Within PBEsol, Ge2Zn3O5 [Cm, monoclinic] (remark: doubtful: two programs disagree under PBEsol) is found to have a volume of 13 Å³/atom.
RaAlInTe4 [I222, orthorhombic] (uniaxial strain ∥ [100]: -2.4%) was studied in HSE06, where its calculated smallest direct gap equals 2.251 eV, its energy relative to the unstrained cell equals 3.166 meV/atom and its uniaxial stress, positive in tension equals -1.094 GPa.
stannite Cu2CdSnS4 [I-42m] was studied in HSE06, where its lowest optical phonon at the zone centre (negative if imaginary) equals 62.72 cm⁻¹.
Within HISS, W3Rh [Fm-3m, cubic] is found to have a lowest optical phonon at the zone centre (negative if imaginary) of -124.5 cm⁻¹.
Within r2SCAN, La2CrMoO8 [C2, monoclinic] (uniaxial strain ∥ [001]: +3%) (remark: doubtful) is found to have an energy relative to the unstrained cell of 2.521 meV/atom and a uniaxial stress, positive in tension of 2.110 GPa.
NaGaAs [C2/m, monoclinic] (under 1.5 GPa pressure) was studied in HSE06, where its longest distance from Na to its first shell of neighbours equals 2.967 Å and its change in volume equals -3.778 %.
GaVO4 [I41/a] was studied in PET-MAD-S 1.6 (machine-learned potential), where its volume equals 12 Å³/atom.
LaLuCu2O2Te2 [P4mm, tetragonal] was studied in r2SCAN+D3(BJ)-ATM, where its lowest optical phonon at the zone centre (negative if imaginary) equals 39.35 cm⁻¹, its mean electronic relative permittivity equals 8.306 and its long-wavelength refractive index (mean over directions) equals 2.882.
K2OsO2Br2Cl2 [Fmmm] was studied in PBEsol (remark: doubtful), where its mean electron mass equals 5.20 m_e.
SrCaLi [P4/nmm, tetragonal] was studied in r2SCAN+D3(BJ), where its energy of formation equals 0.0 eV/atom.
Within r2SCAN, PbInN [P4/nmm, tetragonal] is found to have a lowest optical phonon at the zone centre (negative if imaginary) of -203.3 cm⁻¹.
LaYCo [Immm, orthorhombic] (under 4 GPa pressure) was studied in r2SCAN, where its lowest optical phonon at the zone centre (negative if imaginary) equals 56.68 cm⁻¹.